Simulation summary

Calculations on intermetallic Ta5W4Ru(110) surface (space group P4/mmm, no. 123) (4.5-Å-thick slab) with r²SCAN yield a work function Φ of 4.63 eV.

Calculations on the (11-20) surface of CoWP2 (space group P63/mmc) (8.2 Å film) with GGA-PBEsol yield a work function Φ of 4.94 eV.

Calculations on intermetallic W2Mo9(100) surface (space group C2/m, no. 12) (9.6-Å-thick slab) with DFT-LDA yield a work function Φ of 4.21 eV.

With HISS, we obtain for the (10-10) surface of Sc4IrCu2Al (space group R-3m) (6.6 Å film) a work function Φ of 3.54 eV.

Calculations on a (100) slab of tantalum nickel germanide TaNiGe (space group Pnma, no. 62) (12.4-Å-thick slab) with r2SCAN+rVV10 yield a work function Φ of 4.95 eV.

With r2SCAN+rVV10, we obtain for Co5GeSi4(110) surface (space group P4/m, no. 83) (13.6-Å-thick slab) a work function Φ of 4.69 eV.

With r2SCAN+rVV10+SOC, we obtain for a (11-20) slab of zinc indium fluoride ZnInF6 (space group R-3, no. 148) (5.3-Å-thick slab) a work function Φ of 10.20 eV.

Calculations on the (11-20) surface of LaIrGe (space group P63/mmc) (4.3 Å film) with HSE (remark: doubtful) yield a work function Φ of 3.25 eV.